trigonal PbSrH2O2ClBr (space group P3m1, No. 156), uniaxial [11-20] strain of -0.8% by HSE06 hybrid DFT → theoretical smallest valence-to-conduction band gap at the same k-point 4.782 eV, hole eff. mass (directional harmonic avg.) 1.768 m0, strain energy 0.210 meV/atom, σ (uniaxial, tension positive) -0.350 GPa
NaLaIn2I6 (space group R3) by vdW-DF-C09 (remark: doubtful: it relaxed to a cell whose proportions differ from the given one's by over 8%) → conduction-band effective mass 1.66 m0
tetragonal Al6Fe5Mn (space group P4/mmm, No. 123), shear strain of +1.12% between the [110] and [001] directions by DFT-LDA → magnetic moment per atom 0.40 μB/atom
rhombohedral AgMo (space group R-3m, No. 166) by mBEEF → volume 16.0 Å3/atom